First-principles data

crystal, space group, system, theory, remark, result
BaPbCu4O4, I-4m2, -, revPBE, doubtful: it includes the strain energy of another functional's geometry, heat of formation -0.84 eV atom⁻¹
trigonal Ti₈Al₄CN₃, P3̄m1, -1% biaxial strain in the (0001) plane, CHGNet 0.3.0 (machine-learned potential), -, mean atomic volume 13.3 A^3/atom